Simulation summary

orthorhombic ZrNBr (Pmmn, orthorhombic), two-dimensional structure, 3L by r2SCAN+D3(BJ) -> electron affinity 4.47 eV
tetragonal Bi2O2S(100) surface (I4/mmm, tetragonal), film 3.8 angstroms in thickness by SCAN (remark: doubtful: it includes the strain energy of another functional's geometry) -> surface energy 0.41 J/m^2
hexagonal InS (P63/mmc, hexagonal), two-dimensional structure, 2L by PBE+D3(BJ) -> mean nearest-neighbour (NN) spacing 2.529 angstrom, thickness t measured between outermost atomic centres 13.28 angstrom, avg. interlayer spacing 8.106 angstrom
Rh2O3(II)-type Al2O3 by PBEsol -> E_form -3.06 eV/atom [expt.: Al2O3 (phase not stated): formation enthalpy -1674.7 kJ/mol (298 K)]
Sc2S2Se (I-4m2), (100) surface, 5.7 Å film by PBEsol -> electron affinity 5.31 eV
hexagonal WAl5 (P6322, hexagonal) by PBE -> density of states within about 0.4 eV of the Fermi energy 0.188 states/eV per atom
monoclinic ordered MoS1.5Se0.5 (P21/m, monoclinic) by r2SCAN (remark: doubtful: it includes the strain energy of another functional's geometry) -> E_form -0.92 eV/atom
orthorhombic ordered Zn0.25Cd0.75Te0.5Se0.5 (Cmm2, orthorhombic) by LDA -> effective mass of electrons 0.05 mₑ
rhombohedral ordered KCl0.5I0.5(11-20) surface (R-3m, rhombohedral), film 11.4 angstroms in thickness by LDA -> mean nearest-neighbour (NN) spacing 3.079 angstrom, vertical distance between the film's topmost and bottommost nuclei 9.500 angstrom, closest atom–atom distance 2.950 angstrom
BiSbSeTe2, two-dimensional structure by r2SCAN+rVV10 -> E_vac − E_VBM 5.32 eV
trigonal Ti4Al2CN (P-3m1, trigonal), neutral C vacancy, 32-atom supercell, elemental reference states by PBE -> formation energy 2.85 eV
YAl2 (Fd-3m), neutral O interstitial, 48-atom cell, Y-rich by PBE -> formation energy -3.47 eV